Calculations on SrMg2VF8 (Cmmm) with HSE yield a theoretical band gap of 3.81 eV.

With HSE, we obtain for orthorhombic cesium silver niobium selenide Cs₂AgNbSe₄ (Fddd) a theoretical band gap of 2.67 eV.